{"formula": "Sb substituting for Si at the coincidence interface of B20 CoSi(001) with N-terminated TiN(111)", "case": "one solute atom per 1.15 nm², matched at 6:15 surface cells, rotated by 0°, TiN strained by 1.5% and -2.4%", "xc": "DFT (r2SCAN)", "remark": "not checked against measurements; an idealized interface, with no sites tried inside the TiN; r2SCAN probably overstates its magnetism; may not be fully relaxed; the host has moments that may be an artifact; the interface was relaxed in a higher electronic state", "free-surface segregation energy from a substitutional site in bulk CoSi (negative if bound) (solute on the CoSi fracture surface) [eV]": -3.09}